Computed values

We ran DFT-HSE06 on ThCu2Sb2 (P-3m1) (+2.25% biaxial strain in the (0001) plane, other dimensions held) and found that its theoretical bandgap energy is 0.00 eV.

When tetragonal CoPt6Sn (P4/mmm, no. 123) (+2% biaxial strain parallel to (001), zero out-of-plane strain) is calculated with DFT-PBEsol, the theoretical bandgap energy is 0.00 eV.

When trigonal Pb3SSe2 (P-3m1, no. 164) ((0001) plane strained biaxially by -1.5%) is calculated with DFT (LDA) (remark: doubtful: the gap is so narrow that the bands may be crossed or inverted), the theoretical bandgap energy is 0.05 eV.

When triclinic C4H5N3O5 (P-1, no. 2) is calculated with HSE06+D3(BJ), the theoretical bandgap energy is 3.65 eV.

When tetragonal Ta8Si (I4/mmm, no. 139) is calculated with MS-B86bl, the theoretical bandgap energy is 0.00 eV.

When monoclinic Y3La3Ta2O14 (C2, no. 5) is calculated with DFT-HSE06, the theoretical bandgap energy is 5.14 eV.

We ran DFT-r2SCAN on rhombohedral CdIn2SiO6 (R3, no. 146) and found that its theoretical bandgap energy is 1.92 eV.

We ran DFT-HSE06 on triclinic Ag4In4Se5S3 (P1, no. 1) ((001) plane strained biaxially by -1%) and found that its theoretical bandgap energy is 1.35 eV.

We ran DFT-HSE06 on tetragonal Zn2GeTe4 (I-42m, no. 121) and found that its theoretical bandgap energy is 1.23 eV.

When tetragonal Na2InAlSe4 (I-4, no. 82) is calculated with N12-SX, the theoretical bandgap energy is 3.09 eV.

When C9H8BrNO2 (P-1) (at 6 GPa) is calculated with r²SCANh, the theoretical bandgap energy is 2.20 eV.

When hexagonal caesium bifluoride (P63/mmc, no. 194) is calculated with DFT-HSE06, the theoretical bandgap energy is 8.04 eV.